Computed values

Calculations on an O atom (neighbours Ga at 1.84 Å (which has 4 O), Zn at 1.90 Å (4 O), In at 2.09 Å (5 O); 3.32 Å from the defect) at an O vacancy holding one H (charge -1; as H on metal; the missing O was bonded to 1 In, 1 Ga and 1 Zn; nearest metals Zn at 1.5 Å, Ga at 1.9 Å, In at 2.2 Å, Zn at 2.7 Å and In at 3.1 Å) in low-density a-InGaZnO₄ (ρ = 5.24 g/cm³) with r2SCAN meta-GGA (remark: not checked against measurements; a learned potential made the glass; metals trap two of the electrons, and in HSE06 such forms are almost never as stable as charge +1; without the cell's charged background, about 0.2 eV higher per unit of positive charge; with the core hole its sign may differ) yield an O 1s BE shift (initial state only) vs. mean O BE of the defect-free film of -0.07 eV and an initial-state O 1s core-level binding energy shift relative to the same atom in the defect-free structure of -0.75 eV. With scalar-relativistic Hartree-Fock, we obtain for an isolated pair of neutral Cr and Co atoms (lowest electronic state found, relative to the separate atoms) (remark: not checked against measurements) a V(r = 1.1 Å) of 42.16 eV, a V(r = 1.2 Å) of 28.73 eV, a V(r = 1.3 Å) of 20.79 eV, a V(r = 1.4 Å) of 15.44 eV, a V(r = 1.5 Å) of 11.55 eV and a V(r = 1.6 Å) of 8.468 eV. Calculations on the reaction Ir(C2H4)2Cp(g) + 5/4 (CH3)3CNH2(g) → Ir(s) + 51/8 C2H4(g) + 5/4 HCN(g) with rev-vdW-DF2 (remark: this method missed its lab check, putting depositions too far uphill) yield an electronic energy of reaction of 4.98 eV, a ΔG at 200 °C with each gas at 1 bar of 0.27 eV, a ΔG at 300 °C with each gas at 1 bar of -0.61 eV and a ΔG at 400 °C with each gas at 1 bar of -1.47 eV. Calculations on an N dangling bond (backed by two Si) near the interface of nitrided SiO2 on Si0.75Ge0.25(110) strained to Si (0.3 Å into the amorphous SiO2 from interface 2, total charge 0, reaction: N• + H2 → N-H + H) with r2SCAN meta-GGA (remark: one path at one site in one model; the released atom ends up bonded, not free; not checked against measurements) yield an energy of the transition state relative to the final state of 1.49 eV. Calculations on intact adsorbed H2S on bare Cu(111) (coverage 1.14 per nm²) with r²SCAN on r²SCAN+rVV10 geometries yield a work function (WF) of the surface with the adsorbed species of 4.16 eV. Calculations on Ni at the Σ7 (321)[-111] symmetric tilt grain boundary in bcc W (substituting for W, 1.06 solute atoms per nm²) with PBEsol + spin-orbit coupling + Landauer transport (remark: the same calculation in r2SCAN missed its lab check on pure metals' clean boundaries; may not be converged) yield an increase in resistance-area product over the clean boundary of 0.11 fΩ m², an area-specific resistance of 1.39 fΩ m², a 1 − T̄ (T̄ = mean electron transmission probability) of 51.9 % and a Landauer conductance per unit area of 0.3738 ×10¹⁵ S/m². Calculations on the reaction Cl* + H* → HCl(g) (recombinative desorption) at facing atoms of two dimer rows (Si-Cl and Ge-H) on H/Si(001)-(2×1), H-covered everywhere but the reaction site (2.36 nm² surface cell) with r²SCAN+rVV10 (remark: a state with two lone dangling bonds may have a lower, spin-polarized form) yield a difference in zero-point energy between the separated products and the reactant state (products minus reactant) of -0.07 eV. Calculations on the gas-phase ion-pair formation e⁻ + Ti(vinyl)(OMe)3 → Ti(vinyl)(OMe)2⁺ (rearranged) + OCH3⁻ + e⁻ with r²SCAN-D4//ωB97X-D3(BJ) (remark: not checked against measurements) yield a minimum energy thermochemically required for the reaction at 0 K of 9.04 eV.